First-principles data

[r2SCAN meta-GGA] Ni1 Sr2 Zn2 (C2/m, #12): N_4d(E_F) of Sr in states/(eV·Sr atom) = 0.73, N_3d(E_F) of Ni in states/(eV·Ni atom) = 0.48, N_3d(E_F) of Zn in states/(eV·Zn atom) = 0.008
[r2SCAN meta-GGA] Bi1 Ga1 N1 Sc4 (Cmcm, #63): net spin magnetisation including spin-orbit coupling = 0.79 μB per formula unit
[r²SCAN+U] Np2 O6 Pa1 (Immm, #71): g(E_F) = 0.27 per eV per atom
[r2SCAN meta-GGA] Co2 Fe1 (I4/mmm, #139): nearest-neighbour spacing d(Co–Co) = 2.42 Å, nearest-neighbour spacing d(Fe–Fe) = 2.50 Å
[r²SCAN+U] Ac2NiNpO8 (P-1): theoretical lowest direct bandgap = 1.24 eV, theoretical band gap with SOC = 1.00 eV
[r2SCAN meta-GGA] Al1 Bi2 Hf3 Zr3 (P6̄2m, #189): 5d orbital population per Hf atom (occupied states) = 3.1, centre of gravity of the occupied Hf 5d states with respect to the Fermi energy = -1.67 eV, 4d orbital population per Zr atom (occupied states) = 3.1, centre of gravity of the occupied Zr 4d states with respect to the Fermi energy = -1.62 eV, 3p orbital population per Al atom (occupied states) = 2.4, centre of gravity of the occupied Al 3p states with respect to the Fermi energy = -2.30 eV
[r²SCAN+U] SrZnMn(PO4)2 (P-1): single-crystal elastic constant C44 = 47.9 GPa, single-crystal elastic constant C55 = 40.9 GPa, single-crystal elastic constant C66 = 46.5 GPa, single-crystal elastic constant C14 = 11.9 GPa, single-crystal elastic constant C15 = 15.3 GPa, single-crystal elastic constant C16 = 7.5 GPa
[r²SCAN+rVV10] Ga1 Se3 Sn1 Tl1 (Cmcm, #63): real part of the dielectric function at 633 nm = 14, absorptive part ε_2 of the complex permittivity for 633 nm light = 7.3
[r2SCAN meta-GGA] Pt1 Ru5 Sc6 (Immm, #71): ρλ figure of merit along the worst transport axis = 10.5 ×10⁻¹⁶ Ω m²
[HSE06 hybrid DFT] Mn1 N1 O1 Si1 (Pca2₁, #29): theoretical energy gap = 0.24 eV
[r²SCAN+U] KCoO2 (I-42d): DOS effective mass m_d* of the conduction band = 2.0 m_0, N_C (300 K) = 7.1e+19 cm⁻³, gap to the next-higher conduction band in the same spin channel = 0.91 eV, m_h* = 5.3 m_0, valence band DOS mass = 4.7 m_0, effective valence band density of states (300 K) = 2.6e+20 cm⁻³
[r2SCAN meta-GGA] Au4 Sr1 (C2/m, #12): nearest-neighbour spacing d(Au–Au) = 2.71 Å, distance between the nearest strontium and gold atoms = 3.23 Å
[r2SCAN meta-GGA] Cd1 H6 K2 Os1 (P3̄m1, #164): m_e* = 0.92 m_0
[r2SCAN meta-GGA] Al1 Ru6 Ta5 (Immm, #71), ruthenium-99 Mössbauer spectra: mean isomer shift δ with respect to metallic ruthenium = -0.08 mm/s
[r2SCAN meta-GGA] Rh5 Si2 Zr3 (P4/mbm, #127): 4d orbital population per Zr atom (occupied states) = 2.9, centre of gravity of the occupied Zr 4d states with respect to the Fermi energy = -2.89 eV, 4d orbital population per Rh atom (occupied states) = 8.3, centre of gravity of the occupied Rh 4d states with respect to the Fermi energy = -3.32 eV, 3p orbital population per Si atom (occupied states) = 2.7, centre of gravity of the occupied Si 3p states with respect to the Fermi energy = -4.71 eV
[r2SCAN meta-GGA] Ho2NiGe6 (Amm2): interband part of Im ε(ω) at a photon energy of 3 eV = 16, interband part of Im ε(ω) at a photon energy of 5 eV = 10